First-principles data

r2SCAN+SOC gives indium at the silicon position (In<sub>Si</sub>) (next to 3 Co and 1 Ni) in TaCoNiSi<sub>3</sub> in R3m (1 in 12) an average DOS within approximately ±0.4 eV of the Fermi level of 0.200 states/eV per atom.